Within RPBE, Mn in fcc Ir (at the Σ3 (111)[1-10] coherent twin STGB) (1.3 solute atoms per nm²) (remark: the same calculation in r2SCAN missed its lab check) is found to have an energy change on moving the solute from its most stable bulk Ir site to the most stable segregation site (negative if bound) of -0.10 eV.